## m-ZrO₂, F at an interstitial site next to N incorporated on the O sublattice (Fᵢ–N_O), charge -1, spin 1/2, on the O site with 3 Zr at a mean 2.09 Å, about C1 symmetry, nucleus: Zr with 6 O at 2.07 to 2.35 Å, 1 N at 2.13 Å and 1 F at 2.54 Å, 2.13 Å from the atom with the most spin
hybrid DFT (HSE06) results
remark: this charge is never the stable one; the isotropic part is numerically unsure by about 3 MHz; the isotropic part lacks core polarization
a_iso(⁹¹Zr): -3.37 MHz